First-principles data

- ordered In0.4Ga0.4Al0.2P (space group Cm): PET-OMAD-S (machine-learned potential) volume 22.1 Å³/atom